Computed values

Within DFT (r2SCAN), rhombohedral InGaNAs (R3m) (+2% [0001] uniaxial strain, lateral dimensions fixed) is found to have a DOS within ~0.2 eV of EF of 0.102 states/eV per atom.

Within DFT (PBEsol), monoclinic InHgAsS3 (Cc) is found to have an orientationally averaged effective hole mass (harmonic average) of 0.574 m_e.

monoclinic W4Cr3 (C2/m) was studied in MACE-MPA-0 (machine-learned potential), where its formation energy from the elements equals 0.10 eV atom⁻¹.

orthorhombic BaPbHf2O6 (Pmm2) was studied in revPBE, where its calculated Eg equals 3.67 eV.